Computed values

Compound, Symmetry, Method, Result
ThCoAl2P, I4mm, DFT (r2SCAN), compression modulus 111 GPa
hexagonal EuZnSi, "P63/mmc, No. 194", DFT (r2SCAN), theoretical density 6.18 g/cm3; formation energy with respect to competing phases -64 meV/atom; E_coh 3.35 eV/atom; electronic density of states at the Fermi level N(E_F) 0.65 per eV per atom